Calculated properties

1. an O vacancy holding one H in amorphous In-Ga-Zn oxide (In:Ga:Zn = 2:1:2), 19 sampled sites that can trap electrons, Fermi level at the conduction band minimum: HSE06 (relaxed in HSE06) (remark: a learned potential made the glass; not checked against measurements) proportion of sites with equilibrium charge state +1 100 %